{"formula": "perovskite CaTiO3:(La,K) with 1 La and 1 K on the Ca sublattice, 8 formula units", "case": "lowest arrangement found, stress-free, space group R3", "xc": "r²SCAN+rVV10", "remark": "not checked against measurements", "La effective coordination number": 11.7, "maximum deviation of lanthanum from its ideal crystallographic position [Å]": 0.08, "avg. bond distance for K [Å]": 2.791, "smallest nearest-neighbor distance around K [Å]": 2.731, "K effective coordination number": 11.9, "maximum deviation of potassium from its ideal crystallographic position [Å]": 0.07}
{"formula": "Pca2₁ Hf0.5Zr0.5O2 with 3.12% La on cation sites and 1.56% H on anion sites", "case": "no applied stress, one SQS realization with cell contents Zr16Hf15LaO63H", "xc": "r²SCAN+rVV10", "effective coordination number of lanthanum": 7.0, "mean bond length of lanthanum atoms [Å]": 2.361, "effective coordination number of hafnium": 6.8, "mean bond length of hafnium atoms [Å]": 2.133, "effective coordination number of zirconium": 6.7, "mean bond length of zirconium atoms [Å]": 2.144}
{"formula": "tetragonal (P42/nmc) Hf0.5Zr0.5O2 with La on 12.5% of the cation sites and Mo on 6.25% of the cation sites", "case": "stress-free, one quasi-random Hf13Zr13La4Mo2O64 cell", "xc": "r²SCAN+rVV10", "remark": "the tetragonal cell is distorted, and is tetragonal only on average", "effective coordination number of lanthanum": 7.6, "mean bond length of lanthanum atoms [Å]": 2.425, "effective coordination number of hafnium": 6.3, "mean bond length of hafnium atoms [Å]": 2.127, "effective coordination number of zirconium": 6.5, "mean bond length of zirconium atoms [Å]": 2.148}
{"formula": "polar orthorhombic (Pca21) ZrO2 with La on 6.25% of the cation sites and compensating vacancies on 1.56% of the O sites", "case": "clamped to the polar phase's (111) plane at -2% biaxial strain, in its own lowest orientation, one quasi-random Zr30La2O63 cell", "xc": "r²SCAN+rVV10", "effective coordination number of lanthanum": 6.9, "mean bond length of lanthanum atoms [Å]": 2.402, "effective coordination number of zirconium": 6.6, "mean bond length of zirconium atoms [Å]": 2.130, "effective coordination number of oxygen": 3.3, "mean bond length of oxygen atoms [Å]": 2.135}